DFT results

4H-silicon carbide, Au_{i} center, 4H polytype, charge +2, spin 1/2, about Cs symmetry, nucleus: Si with 4 C at 1.83 to 1.90 Å, 1.83 Å from the atom with the most spin by HSE06 hybrid DFT => atomic spin population (Voronoi partitioning) 0.011 electrons, s-orbital spin population in the atom's PAW sphere -0.002 electrons, net p-electron spin within the atom's projector augmented-wave sphere -0.005 electrons, d-projected spin magnetization within the atom's PAW sphere 0.010 electrons
rutile stannic oxide in P42/mnm, V_{Sn}–Ta_{Sn} complex, charge -2, spin 1/2, about C1 symmetry, nucleus: Sn with 6 O at 2.05 to 2.08 Å, 3.98 Å from the atom with the most spin by HSE06 hybrid DFT => atomic spin population (Voronoi partitioning) 0.000 electrons
α-Al2O3 in R-3c, Hf on Al's site next to La on Al's site, charge +2, spin 1/2, about C1 symmetry, nucleus: Hf with 6 O at 1.99 to 2.08 Å, part of the defect, 5.39 Å from the atom with the most spin by PBEsol on HSE06 geometries => atomic spin population (Voronoi partitioning) 0.000 electrons
hafnia (HfO2) in Pca21, Si_{Hf}–Mg_{Hf} complex, charge -1, spin 1/2, about C1 symmetry, nucleus: Si with 6 O at 1.75 to 1.89 Å, part of the defect, 1.75 Å from the atom with the most spin by r²SCAN on HSE06 geometries (remark: this charge is never the stable one; the electron may be partly the host's own) => atomic spin population (Voronoi partitioning) -0.013 electrons
diamond-cubic Ge in Fd-3m, Pt on Ge's site, at the measured lattice, charge -1, spin 1/2, about Cs symmetry, nucleus: Ge with 4 Ge at 2.45 Å, 6.26 Å from the atom with the most spin, mean of 2 alike by HSE06 hybrid DFT (remark: sensitive to the k-mesh) => atomic spin population (Voronoi partitioning) 0.012 electrons, s-orbital spin population in the atom's PAW sphere 0.002 electrons, net p-electron spin within the atom's projector augmented-wave sphere 0.005 electrons
m-zirconium dioxide, Sr_{Zr}–Ge_{Zr} complex, charge -1, spin 1/2, about C1 symmetry, nucleus: Sr with 7 O at 2.29 to 2.57 Å, part of the defect, 4.45 Å from the atom with the most spin by HSE06 hybrid DFT (remark: this charge is never the stable one) => atomic spin population (Voronoi partitioning) 0.007 electrons, s-orbital spin population in the atom's PAW sphere 0.003 electrons, net p-electron spin within the atom's projector augmented-wave sphere 0.004 electrons, d-projected spin magnetization within the atom's PAW sphere 0.003 electrons, f-orbital spin population in the atom's PAW sphere 0.001 electrons
c-silicon, Cr_{i}–Zn_{Si} complex, charge +1, spin 3/2, about C3v symmetry, nucleus: Si with 4 Si at 2.34 to 2.40 Å and 1 Cr at 2.57 Å, 2.57 Å from the atom with the most spin, mean of 3 alike by DD-PBE0 on HSE06 geometries (remark: may be spin-contaminated) => atomic spin population (Voronoi partitioning) 0.056 electrons
hexagonal lanthana, Y_{La}–Y_{La} complex, charge -1, spin 1/2, about C1 symmetry, nucleus: La with 7 O at 2.31 to 2.74 Å, 3.97 Å from the atom with the most spin by DD-PBE0 on HSE06 geometries (remark: the defect's images may have set the spin's place) => atomic spin population (Voronoi partitioning) 0.006 electrons
wurtzite aluminum nitride in P63mc, Zr_{Al}–Si_{Al} complex, charge +1, spin 1/2, about C1 symmetry, nucleus: Zr with 5 N at 2.03 to 2.73 Å, part of the defect and with the most spin by PBEsol on HSE06 geometries => atomic spin population (Voronoi partitioning) 0.537 electrons
ZB gallium(III) arsenide, Ga_{As}–C_{As} complex, charge 0, spin 1/2, about Cs symmetry, nucleus: Ga with 1 Ga at 2.38 Å and 3 As at 2.45 to 2.47 Å, 2.38 Å from the atom with the most spin by DD-PBE0 on HSE06 geometries (remark: probably depends on the cell's size) => atomic spin population (Voronoi partitioning) 0.001 electrons
zincblende gallium(III) phosphide, Cu_{Ga} center, charge 0, spin 1, about C3v symmetry, nucleus: P with 1 Cu at 2.27 Å and 3 Ga at 2.34 Å, 2.27 Å from the atom with the most spin by HSE06 hybrid DFT (remark: sensitive to the k-mesh) => atomic spin population (Voronoi partitioning) 0.041 electrons, net p-electron spin within the atom's projector augmented-wave sphere 0.024 electrons, d-projected spin magnetization within the atom's PAW sphere 0.004 electrons
β-Si3N4 in P63/m, Al on Si's site next to B on Si's site, charge -1, spin 1/2, about Cs symmetry, nucleus: Si with 4 N at 1.71 to 1.78 Å, 1.78 Å from the atom with the most spin by r²SCAN on HSE06 geometries => atomic spin population (Voronoi partitioning) 0.003 electrons